Computed values

A 2D slab of Li4OI2 was studied in MS2, where its electron affinity equals 1.15 eV. A 2D slab of ordered GeSe0.5Te0.5 (in-plane strain: +6%, biaxial) was studied in HSE06@PBE, where its electron affinity equals 3.73 eV. A 2D slab of GaTe (gallium telluride) (-0.75% uniaxial strain along the shortest lattice vector) was studied in rSCAN, where its electron affinity equals 3.76 eV. Within r2SCAN meta-GGA, a 2D slab of As2Se3 (remark: doubtful: it relaxed to a cell whose proportions differ from the given one's by over 8%) is found to have an electron affinity of 3.61 eV. Within r2SCAN meta-GGA, a sheet of BN is found to have an electron affinity of 0.79 eV. Within DFT (PBEsol), a sheet of WSSe (+2% biaxial strain in its plane) (remark: doubtful) is found to have an electron affinity of 4.30 eV. A 2D slab of GeBi2Se2Te2 (uniaxial ΔL/L0 = +2% along the in-plane direction orthogonal to a shortest lattice vector) was studied in r2SCAN meta-GGA (remark: doubtful), where its electron affinity equals 4.58 eV. Within DFT (PBE), a 2D slab of NbReS4 (niobium rhenium sulfide) is found to have an electron affinity of 4.49 eV. A 2D slab of ordered GaSe0.5S0.5 (in-plane strain: +2%, biaxial) was studied in PBE+SOC, where its electron affinity equals 4.28 eV. A 2D slab of HfSe2 (hafnium selenide) (in-plane strain: -1%, biaxial) was studied in DFT (PBE), where its electron affinity equals 5.54 eV. Within r2SCAN meta-GGA, a 2D slab of ordered InTa0.5Nb0.5P2I2 (remark: doubtful) is found to have an electron affinity of 5.25 eV. Within r2SCAN meta-GGA, a sheet of AlI3 is found to have an electron affinity of 3.59 eV. Within DFT (PBE), a 2D slab of CuCl (copper chloride) is found to have an electron affinity of 4.07 eV. A sheet of ZnBi2Te4 (+3.6% biaxial strain in its plane) was studied in DFT (PBE), where its electron affinity equals 4.81 eV. Within DFT (PBE), a sheet of Bi2Sb2SeTe5 (remark: doubtful) is found to have an electron affinity of 4.45 eV. A 2D slab of SnAsSe3 (uniaxial ΔL/L0 = +2.4% along the in-plane direction orthogonal to a shortest lattice vector) was studied in DFT-LDA, where its electron affinity equals 4.71 eV. Within DFT (PBEsol), a 2D slab of SbI3 (in-plane strain: -0.8%, biaxial) is found to have an electron affinity of 3.87 eV. Within DFT-LDA, a 2D slab of CrGeTe3 (in-plane strain: -1.2%, biaxial) is found to have an electron affinity of 4.90 eV. A 2D slab of ordered GaTe0.25Se0.25S0.5 (in-plane strain: +1%, biaxial) was studied in DFT (PBEsol) (remark: doubtful), where its electron affinity equals 4.35 eV. A 2D slab of VSSe was studied in HSE06 hybrid DFT, where its electron affinity equals 5.47 eV. A 2D slab of Ge2PBr was studied in PBE+D2, where its electron affinity equals 4.17 eV. A sheet of AuGaBr4 (on the lattice of AgGaBr4) was studied in DFT (PBEsol), where its electron affinity equals 4.74 eV. A 2D slab of CrBr3 (chromium bromide) was studied in optB86b-vdW, where its electron affinity equals 4.83 eV. A sheet of BiSbIBr5 (+2.25% biaxial strain in its plane) was studied in HSE06@PBE (remark: doubtful), where its electron affinity equals 4.25 eV. A 2D slab of ordered SnSe0.5Te1.5 was studied in r2SCAN meta-GGA (remark: doubtful), where its electron affinity equals 4.62 eV. Within TPSS, a sheet of CdInAlSe4 is found to have an electron affinity of 4.41 eV. A 2D slab of In5GaS6 (indium gallium sulfide) was studied in DFT (PBEsol) (remark: doubtful), where its electron affinity equals 4.49 eV. A sheet of Sb2Te3 was studied in HSE06 hybrid DFT, where its electron affinity equals 4.31 eV. A sheet of AlCl3 was studied in DFT-LDA, where its electron affinity equals 2.52 eV. Within DFT (PBE), a sheet of WMo2S6 (+3.6% biaxial strain in its plane) is found to have an electron affinity of 4.79 eV. A 2D slab of BiSbSe2Te was studied in DFT (PBEsol), where its electron affinity equals 4.77 eV. Within r2SCAN meta-GGA, a 2D slab of LaTe2I2 (at the lattice parameters of HfTe2I2) is found to have an electron affinity of 5.04 eV.